Calculated properties

| formula | symmetry | case | method | shear modulus (Hill average) [GPa] | Young's modulus (Hill average) [GPa] | elastic constant C11 [GPa] | elastic constant C12 [GPa] | elastic constant C13 [GPa] | elastic constant C33 [GPa] |
|---|---|---|---|---|---|---|---|---|---|
| Mn3Ir | P63/mmc | under 2 GPa pressure | SevenNet-l3i5 (machine-learned potential) | 69.06 | 193.5 | 411.3 | 311.4 | 257.7 | 451.7 |